Computed values

non-crystalline HfO$_2$ with 6.7 surface OH groups per square nanometer, reaction O-H* + Ru(EtCp)2 → O-Ru(EtCp)* + EtCpH (Ru(EtCp)2 = bis(ethylcyclopentadienyl)ruthenium), 1.19 nm² cell by r²SCAN+rVV10 (remark: one patch of a glass that a learned potential made) -> ZPE correction to the transition-state energy, relative to the separated reactants -0.01 eV
bcc molybdenum (110) junction containing 35.6 oxygen atoms per square nanometre at the interface, listed from the bottom up, close-packed rows parallel by r²SCAN + Landauer transport (remark: this method missed its lab check on sharp joins of pure metals; an idealized interface; a lower structure may exist) -> areal resistance 16.4 fΩ m², average reflection probability R 95.0 %, Landauer conductance divided by cross-sectional area 0.05791 ×10¹⁵ S/m²
an O vacancy near the interface of amorphous HfO2 on amorphous InGaZnO4, 1.1 Å into the amorphous HfO2 from interface 1, total charge 0, reaction: the O vacancy + H2 → 2 H on its cations by HISS (remark: one path at one site in one model; may include a change elsewhere in the stack; not checked against measurements) -> energy of the reaction-path end point relative to the neutral site and H$_2$ at infinite separation -2.08 eV
the gas-phase oxidative addition Rh(C2H4)Cp + CH3CH2I → Rh(C2H4)(C2H5)CpI by transition-state theory with Eckart tunneling on ωB97M-V//ωB97X-D3(BJ) (remark: this method missed its lab check on rates; may be far slower at low pressure; backside and radical paths weren't searched) -> log10 of the reaction efficiency k/k$_{coll}$ at 100 °C in the high-pressure limit -8.2, log10 of the reaction efficiency k/k$_{coll}$ at 200 °C in the high-pressure limit -7.7, log10 of the reaction efficiency k/k$_{coll}$ at 300 °C in the high-pressure limit -7.4, log10 of the reaction efficiency k/k$_{coll}$ at 400 °C in the high-pressure limit -7.1
melt-quenched amorphous InGaZnO$_4$ (quench rate 270 K/ps), O atom (bonded to 1 In, 1 Ga and 2 Zn at 1.93 to 2.20 Å), defect-free, quenched sample 7 by LAK on r²SCAN geometries (remark: such values missed their lab check; a learned potential made the glass) -> electric quadrupole coupling constant C_Q of the O-17 nucleus 4.07 MHz
amorphous In-Ga oxide (In:Ga = 1:1), Ga atom (bonded to 4 O; to 5 O without the defect; 3.56 Å from the defect) at interstitial H (charge +1; as a hydroxyl; nearest metals In at 2.7 Å, In at 2.7 Å, In at 2.7 Å, Ga at 3.0 Å and In at 3.3 Å) by HSE06 on r²SCAN geometries (remark: such values missed their lab check; a learned potential made the glass) -> C_Q(⁷¹Ga) 15.6 MHz
gaseous Pd(allyl)2, name: bis(allyl)palladium by ωB97X-D3(BJ) -> E$_{ZPE}$ 3.873 eV
the gas-phase reaction SiH3(SH) → SiH2 + H2S by ωB97M-V//PBE0-D3(BJ) (remark: not checked against measurements; the saddle lies below the separated products) -> one-step enthalpy of the transition state relative to the reactants at 298 K 263.2 kJ/mol, single-step barrier height in Gibbs free energy at 298 K and 1 bar 260 kJ/mol, single-step barrier height in Gibbs free energy at 500 K and 1 bar 259 kJ/mol, single-step barrier height in Gibbs free energy at 700 K and 1 bar 257 kJ/mol
adsorbate-free W(110), reacted AlMe2(OiPr) (split into C4H10AlO (on W) and CH3 (on W)), coverage 0.88 per nm² by r²SCAN on r²SCAN+rVV10 geometries (remark: other products may be lower) -> post-adsorption work function φ 3.87 eV
Zr$_4$Al$_3$ (P6/mmm), r2SCAN structure by LAK + Boltzmann transport with a constant relaxation time (remark: the same calculation in r2SCAN missed its lab check on Hall coefficients for a constant mean free path; may not be converged) -> ordinary low-field Hall coefficient R$_H$ for B ∥ a at 295 K (negative for electrons) 0.762 ×10⁻¹⁰ m³/C, low-field ordinary R$_H$ (295 K, H ∥ c) 6.08 ×10⁻¹⁰ m³/C, ordinary ⟨R$_H$⟩ (295 K, B → 0, orientation average) 2.53 ×10⁻¹⁰ m³/C
bare CoSi2(111), ending in a Si-Co-Si trilayer, C atom (bonded to 3 F and C) of intact adsorbed CF3COOH, coverage 0.91 per nm² by PBEsol ΔSCF on r²SCAN+rVV10 geometries (remark: its lab check passed, but had no case like this; at best metastable, as a reacted form is lower) -> BE(C 1s) relative to the Fermi edge with single-line experimental calibration 291.72 eV
amorphous In-Ga-Zn oxide (In:Ga:Zn = 5:1:6), O atom (bonded to 2 In and 2 Zn at 2.01 to 2.22 Å), defect-free, quenched sample 2 by HSE06 on r²SCAN geometries (remark: such values missed their lab check; a learned potential made the glass) -> electric quadrupole coupling constant C_Q of the O-17 nucleus -2.16 MHz
isolated system of one neutral arsenic atom and one neutral tin atom, lowest electronic state found, relative to the separate atoms by scalar-relativistic ωB97M-V (remark: not checked against measurements) -> interatomic potential energy U(r) at r = 0.7 Å 801.0 eV, interatomic potential energy U(r) at r = 0.8 Å 490.9 eV, interatomic potential energy U(r) at r = 0.9 Å 299.4 eV, interatomic potential energy U(r) at r = 1 Å 184.2 eV, interatomic potential energy U(r) at r = 1.1 Å 115.5 eV, interatomic potential energy U(r) at r = 1.2 Å 73.76 eV
the transition state of the gas-phase protolysis MoH2Cp2 + HCl → MoH2CpCl + CpH, singlet path by ωB97X-D3(BJ) -> H-C distance (forming bond) 1.13 Å, Mayer's bond order for the nascent hydrogen-carbon bond 0.83
isolated system of one neutral potassium atom and one neutral zirconium atom, lowest electronic state found, spin-unrestricted by scalar-relativistic MP2 (remark: unlike r2SCAN's) -> N↑ − N↓ at 0.8 Å separation 1, N↑ − N↓ at 0.9 Å separation 1, N↑ − N↓ at 1 Å separation 1, N↑ − N↓ at 1.2 Å separation 3
indium gallium oxide (amorphous, 1 In per 5 Ga), O atom (bonded to 1 In and 2 Ga; 3.73 Å from the defect) at interstitial H (charge +1; as a hydroxyl; nearest metals Ga at 2.3 Å, Ga at 2.6 Å, Ga at 2.6 Å, Ga at 2.7 Å and Ga at 2.9 Å) by r²SCAN (remark: not checked against measurements; a learned potential made the glass; without the cell's charged background, about 0.2 eV higher per unit of positive charge; with the core hole its sign may differ) -> initial-state O 1s core-level binding energy shift relative to the O average in the defect-free film -0.07 eV, O 1s binding energy shift without final-state effects, relative to the same atom in the absence of the defect 0.25 eV